Crystal	Symmetry	Case	Method	Result
RhNb5	No. 65	wavelength: 633, thickness: 10	GGA-PBEsol	spectrally averaged (400–700 nm) volume-normalised absorption of a small nanosphere in water 11.3 μm² per μm³; spectrally averaged (700–1350 nm) volume-normalised absorption of a small nanosphere in water 2.4 μm² per μm³; average interband ε2 from 800 to 2500 nm 73.4
Sn3NiCa	No. 107	-	r²SCAN, with independent particles	extinction coefficient k of the film at 193 nm 2.10; index of refraction of the film at 193 nm 0.84; thickness giving an optical density (OD) of 3 at a wavelength of 193 nm 54 nm
SnTiCa2O6	No. 14	-	r²SCAN	cell volume per atom 11.8 Å^3/atom
RbNb4HO5	P4/mmm	-	r²SCAN	shear modulus of elasticity 103 GPa; Young's modulus E 251 GPa